Q: What does r2SCAN+SOC give for BaSrPd₂Pb₆ (No. 38) (remark: doubtful: it includes the strain energy of another functional's geometry)?
A: The energy of mixing from SrPdPb3 and BaPdPb3 in the I4mm structure is 0.312 meV/atom.